First-principles data

With HSE06, we obtain for Bi_{Sn} (site 2 of 2) in Sr9Sn3O2 [P-3m1, no. 164] (1/6 substitution) (remark: doubtful: it includes the strain energy of another functional's geometry) a substitution energy of -0.1 eV.